r2SCAN+DMFT at 600 K with a fixed double counting, paramagnetic gives PtPdNb6 (#200) a PM-state E_gap (DMFT) of 0.0 eV, a DMFT mass enhancement of 1.10 and an instantaneous local moment from dynamical mean-field theory of 1.726 μB.
r2SCAN+DMFT at 600 K with a fixed double counting, paramagnetic predicts that Co9Ge4B2 (I-42m) has a PM-state E_gap (DMFT) of 0.0 eV, a DMFT mass enhancement of 1.49, a maximum instantaneous local moment along a single axis (DMFT) of 1.40 μB and a largest PM-state long-lived site magnetic moment along one axis calculated with DMFT of 0.26 μB.
PBEsol+DMFT at 600 K, paramagnetic gives Ir2ScO6 (#136) (double counting: following, bands: pbesol, kelvin: 600) a PM-state E_gap (DMFT) of 0.0 eV, a DMFT mass enhancement of 1.35, a DMFT-calculated electronic heat capacity coefficient per f.u. of 14.7 mJ/(mol K²), a largest PM-state long-lived site magnetic moment along one axis calculated with DMFT of 0.30 μB and a maximum instantaneous local moment along a single axis (DMFT) of 1.45 μB.
r2SCAN+DMFT at 600 K with a fixed double counting, paramagnetic gives CuVTi (#129) a PM-state E_gap (DMFT) of 0.0 eV, a DMFT mass enhancement of 1.23, a DMFT-calculated electronic heat capacity coefficient per f.u. of 8.1 mJ/(mol K²), a maximum instantaneous local moment along a single axis (DMFT) of 1.89 μB and a largest PM-state long-lived site magnetic moment along one axis calculated with DMFT of 0.30 μB.
PBEsol+DMFT at 600 K with a fixed double counting, paramagnetic predicts that Pd3Si (#221) has a PM-state E_gap (DMFT) of 0.0 eV, a DMFT mass enhancement of 1.06, a DMFT-calculated electronic heat capacity coefficient per f.u. of 1.5 mJ/(mol K²), a maximum instantaneous local moment along a single axis (DMFT) of 0.72 μB and a largest PM-state long-lived site magnetic moment along one axis calculated with DMFT of 0.02 μB.
PBEsol+DMFT at 600 K with a fixed double counting, paramagnetic predicts that Ti5Te4 (#87) has a PM-state E_gap (DMFT) of 0.0 eV, a DMFT mass enhancement of 1.44, a DMFT-calculated electronic heat capacity coefficient per f.u. of 23.6 mJ/(mol K²), a maximum instantaneous local moment along a single axis (DMFT) of 1.75 μB and a largest PM-state long-lived site magnetic moment along one axis calculated with DMFT of 0.40 μB.
r2SCAN+DMFT at 600 K with a fixed double counting, paramagnetic predicts that Ti5NbC3 (C2/m) (double counting: fixed, bands: r2scan, kelvin: 600) has a PM-state E_gap (DMFT) of 0.0 eV, a DMFT mass enhancement of 1.14, a DMFT-calculated electronic heat capacity coefficient per f.u. of 15.5 mJ/(mol K²), a largest PM-state long-lived site magnetic moment along one axis calculated with DMFT of 0.09 μB and a maximum instantaneous local moment along a single axis (DMFT) of 1.70 μB.
PBEsol+DMFT at 300 K with a fixed double counting, paramagnetic predicts that Fe3Ga3Si2 (P-1) (double counting: fixed, bands: pbesol, kelvin: 300) has a PM-state E_gap (DMFT) of 0.0 eV, a DMFT mass enhancement of 2.03, a DMFT-calculated electronic heat capacity coefficient per f.u. of 32.9 mJ/(mol K²), a largest PM-state long-lived site magnetic moment along one axis calculated with DMFT of 0.61 μB and a maximum instantaneous local moment along a single axis (DMFT) of 1.82 μB.
r2SCAN+DMFT at 600 K, paramagnetic predicts that IrNiO4 (#13) (double counting: following, bands: r2scan, kelvin: 600) has a PM-state E_gap (DMFT) of 0.0 eV, a long-time local moment from DMFT of 0.60 μB and an instantaneous local moment from dynamical mean-field theory of 1.4 μB.
PBEsol+DMFT at 600 K with a fixed double counting, paramagnetic gives CrTi4C4 (#87) a PM-state E_gap (DMFT) of 0.0 eV, a maximum instantaneous local moment along a single axis (DMFT) of 2.80 μB and a largest PM-state long-lived site magnetic moment along one axis calculated with DMFT of 2.19 μB.
PBEsol+DMFT at 600 K with U = 7.8 eV and a fixed double counting, paramagnetic gives NiV (#123) (u: 7.8, double counting: fixed, bands: pbesol, kelvin: 600) a PM-state E_gap (DMFT) of 0.0 eV, a DMFT mass enhancement of 1.49, a DMFT-calculated electronic heat capacity coefficient per f.u. of 6.5 mJ/(mol K²), a largest PM-state long-lived site magnetic moment along one axis calculated with DMFT of 0.32 μB and a maximum instantaneous local moment along a single axis (DMFT) of 1.97 μB.
r2SCAN+DMFT at 600 K with J = 1.1 eV and a fixed double counting, paramagnetic predicts that In2Co3O8 (#12) (j: 1.1, double counting: fixed, bands: r2scan, kelvin: 600) has a PM-state E_gap (DMFT) of 0.0 eV, a DMFT mass enhancement of 1.43, a DMFT-calculated electronic heat capacity coefficient per f.u. of 43.3 mJ/(mol K²), a largest PM-state long-lived site magnetic moment along one axis calculated with DMFT of 0.36 μB and a maximum instantaneous local moment along a single axis (DMFT) of 1.254 μB.
r2SCAN+DMFT at 600 K with a fixed double counting, paramagnetic predicts that InPtTi6 (#200) has a PM-state E_gap (DMFT) of 0.0 eV, a DMFT mass enhancement of 1.19 and an instantaneous local moment from dynamical mean-field theory of 1.619 μB.
PBEsol+DMFT at 600 K with a fixed double counting, paramagnetic predicts that Fe5B3 (#140) has a PM-state E_gap (DMFT) of 0.0 eV, a DMFT mass enhancement of 2.48, a DMFT-calculated electronic heat capacity coefficient per f.u. of 104.5 mJ/(mol K²), a maximum instantaneous local moment along a single axis (DMFT) of 2.00 μB and a largest PM-state long-lived site magnetic moment along one axis calculated with DMFT of 1.03 μB.
PBEsol+DMFT at 600 K with a fixed double counting, paramagnetic predicts that FeMn3Ge4 (#146) (double counting: fixed, bands: pbesol, kelvin: 600) has a PM-state E_gap (DMFT) of 0.0 eV, a DMFT mass enhancement of 3.69, a DMFT-calculated electronic heat capacity coefficient per f.u. of 108.3 mJ/(mol K²), a largest PM-state long-lived site magnetic moment along one axis calculated with DMFT of 1.91 μB and a maximum instantaneous local moment along a single axis (DMFT) of 2.62 μB.
r2SCAN+DMFT at 600 K with a fixed double counting, paramagnetic predicts that Y3Ni2Si2 (Immm) has a PM-state E_gap (DMFT) of 0.0 eV, a DMFT mass enhancement of 1.07, a DMFT-calculated electronic heat capacity coefficient per f.u. of 11.1 mJ/(mol K²), a maximum instantaneous local moment along a single axis (DMFT) of 0.97 μB and a largest PM-state long-lived site magnetic moment along one axis calculated with DMFT of 0.05 μB.
PBEsol+DMFT at 600 K with a fixed double counting, paramagnetic predicts that Fe5Ir (P-62m) (double counting: fixed, bands: pbesol, kelvin: 600) has a PM-state E_gap (DMFT) of 0.0 eV, a DMFT mass enhancement of 3.66, a DMFT-calculated electronic heat capacity coefficient per f.u. of 87.8 mJ/(mol K²), a largest PM-state long-lived site magnetic moment along one axis calculated with DMFT of 1.76 μB and a maximum instantaneous local moment along a single axis (DMFT) of 2.42 μB.
r2SCAN+DMFT at 600 K with a fixed double counting, paramagnetic gives L12 Fe3Pt (Pm-3m) (double counting: fixed, bands: r2scan, kelvin: 600) a PM-state E_gap (DMFT) of 0.0 eV, a long-time local moment from DMFT of 1.90 μB and an instantaneous local moment from dynamical mean-field theory of 2.467 μB.
r2SCAN+DMFT at 600 K with a fixed double counting, paramagnetic gives Al4Co5Ge (#123) a PM-state E_gap (DMFT) of 0.0 eV, a DMFT mass enhancement of 1.46, a DMFT-calculated electronic heat capacity coefficient per f.u. of 19.3 mJ/(mol K²), an instantaneous local moment from dynamical mean-field theory of 1.319 μB and a long-time local moment from DMFT of 0.24 μB.
PBEsol+DMFT at 600 K with a fixed double counting, paramagnetic gives Rh3Fe13 (#123) a PM-state E_gap (DMFT) of 0.0 eV, a maximum instantaneous local moment along a single axis (DMFT) of 2.67 μB and a largest PM-state long-lived site magnetic moment along one axis calculated with DMFT of 2.37 μB.
PBEsol+DMFT at 600 K with a fixed double counting, paramagnetic gives TiCo7 (Fm-3m) a PM-state E_gap (DMFT) of 0.0 eV, a DMFT mass enhancement of 1.86, a DMFT-calculated electronic heat capacity coefficient per f.u. of 56.2 mJ/(mol K²), a maximum instantaneous local moment along a single axis (DMFT) of 1.62 μB and a largest PM-state long-lived site magnetic moment along one axis calculated with DMFT of 0.60 μB.
r2SCAN+DMFT at 600 K with a fixed double counting, paramagnetic predicts that CoFeAs4 (#10) has a PM-state E_gap (DMFT) of 0.0 eV, a maximum instantaneous local moment along a single axis (DMFT) of 1.63 μB and a largest PM-state long-lived site magnetic moment along one axis calculated with DMFT of 0.40 μB.
PBEsol+DMFT at 600 K, paramagnetic gives Ruddlesden-Popper Fe2Sr3O7 (double counting: following, bands: pbesol, kelvin: 600) a PM-state E_gap (DMFT) of 0.0 eV, a largest PM-state long-lived site magnetic moment along one axis calculated with DMFT of 3.75 μB and a maximum instantaneous local moment along a single axis (DMFT) of 3.91 μB.
PBEsol+DMFT at 600 K with a fixed double counting, paramagnetic gives FeMn2V8 (#12) (double counting: fixed, bands: pbesol, kelvin: 600) a PM-state E_gap (DMFT) of 0.0 eV, a DMFT mass enhancement of 1.32, a DMFT-calculated electronic heat capacity coefficient per f.u. of 29.7 mJ/(mol K²), a largest PM-state long-lived site magnetic moment along one axis calculated with DMFT of 0.34 μB and a maximum instantaneous local moment along a single axis (DMFT) of 2.07 μB.